Task: estimate the DFT-PBEsol result for InGa2N3 (Cm) (+1.5% biaxial strain in the (001) plane).
Answer: longest N–neighbour distance in the first coordination sphere 2.162 angstrom and out-of-plane strain normal to (001) -0.875 %

Task: estimate the DFT-PBE result for Hf5Nb3N8 (hafnium niobium nitride) (P2/m, monoclinic) (under uniaxial strain of -1.5% in the [100] direction).
Answer: longest N–neighbour distance in the first coordination sphere 2.347 angstrom and average lateral strain 0.437 %

Q: What does DFT-PBE give for Sc5InN6 (P2/m) (+2% uniaxial strain along [010])?
A: The longest N–neighbour distance in the first coordination sphere is 2.343 angstrom and the average lateral strain is -0.386 %.

Q: What does DFT-PBEsol give for Zr3Ti4N7 (C2/m) (+1.6% uniaxial strain along [001])?
A: The longest N–neighbour distance in the first coordination sphere is 2.325 angstrom and the average lateral strain is -0.346 %.

Task: estimate the DFT-r2SCAN result for Ti6CN5 (C2/m, monoclinic) ((100)-plane biaxial strain: -1%).
Answer: longest N–neighbour distance in the first coordination sphere 2.162 angstrom and out-of-plane strain normal to (100) 0.604 %

Q: What does DFT-PBE give for In3V3N8 (Pm) (+2.4% biaxial strain in the (001) plane)?
A: The longest N–neighbour distance in the first coordination sphere is 2.321 angstrom and the out-of-plane strain normal to (001) is -2.929 %.

Task: estimate the DFT-PBE result for YIn2N3 (Immm) (+0.8% biaxial strain in the (001) plane).
Answer: longest N–neighbour distance in the first coordination sphere 2.443 angstrom and out-of-plane strain normal to (001) -0.432 %

Q: What does DFT-PBE give for GeSiN2O (Cm, monoclinic) (under uniaxial strain of -1.5% in the [100] direction)?
A: The longest N–neighbour distance in the first coordination sphere is 1.851 angstrom and the average lateral strain is 0.256 %.

Task: estimate the DFT-PBE result for ZrTi5N6 (zirconium titanium nitride) (C2/m, monoclinic) ((001)-plane biaxial strain: -3%).
Answer: longest N–neighbour distance in the first coordination sphere 2.245 angstrom and out-of-plane strain normal to (001) 1.956 %

Q: What does DFT-PBEsol give for ScAlN2 (C2/m) (-1.6% biaxial strain in the (010) plane)?
A: The longest N–neighbour distance in the first coordination sphere is 2.207 angstrom and the out-of-plane strain normal to (010) is 0.725 %.

Task: estimate the DFT-PBEsol result for Sn2Ge3SiN8 (Cm, monoclinic) (under uniaxial strain of -1.2% in the [001] direction).
Answer: longest N–neighbour distance in the first coordination sphere 2.125 angstrom and average lateral strain 0.273 %

Q: What does DFT-PBE give for ZrCr3N4 (zirconium chromium nitride) (Cmmm, orthorhombic) (at a pressure of 6 GPa)?
A: The longest N–neighbour distance in the first coordination sphere is 2.204 angstrom and the volume strain εV is -2.465 %.

Task: estimate the DFT-PBEsol result for GaAlN2 (Pmn21) (at 6 GPa).
Answer: longest N–neighbour distance in the first coordination sphere 1.936 angstrom and volume strain εV -2.846 %

Q: What does DFT-PBE give for ordered Ge0.5Si2.5N4 (Pm, monoclinic) (under uniaxial strain of +2% in the [100] direction)?
A: The longest N–neighbour distance in the first coordination sphere is 1.856 angstrom and the average lateral strain is -0.529 %.

Task: estimate the DFT (LDA) result for Zr3Hf3C2N2 (Pm, monoclinic) ((010)-plane biaxial strain: +0.8%).
Answer: longest N–neighbour distance in the first coordination sphere 2.323 angstrom and out-of-plane strain normal to (010) -0.370 %

Task: estimate the r²SCAN+rVV10 result for GaBN2 (Pmm2) (at 4.5 GPa).
Answer: longest N–neighbour distance in the first coordination sphere 1.548 angstrom and volume strain εV -7.936 %